First-principles data

Compound & Symmetry & System & Theory & Lowest optical phonon at the zone centre (negative if imaginary) [cm⁻¹] \\
\hline
C1 Cd1 O3 & R-3c, #167 & cell parameters taken from MgCO3 & MACE-MPA-0 (machine-learned potential) & -97.49 \\